Simulation summary

Compound & Space group & Case & Theory & Result \\
\hline
RhCo & No. 166 & pressurized to 1.5 GPa & DFT-PBEsol & lattice parameter a 2.602 Å; cell length c 12.48 Å; calculated density 11.01 g/cm^3; average nearest-neighbor distance ⟨dNN⟩ 2.566 Å; minimum first-shell distance around Rh 2.566 Å; maximum first-shell bond length around rhodium 2.602 Å \\
8H-zinc sulfide & - & -4.5% biaxial strain in (0001), no Poisson relaxation & MACE-MPA-0 (machine-learned potential) & total energy per atom referenced to zero strain 50.15 meV atom⁻¹; mean in-plane stress (negative in compression) -9.872 GPa \\